Calculated properties

Q: What does phonons at Γ and the response to a field (r2SCAN+rVV10) give for AgBI₄ (I4̄, tetragonal) (temperature: 300, bands: hse06, carriers: holes, doping: 19)?
A: The AMSET input static dielectric constant ε0 is 5.6 and the effective polar optical phonon energy is 11 meV.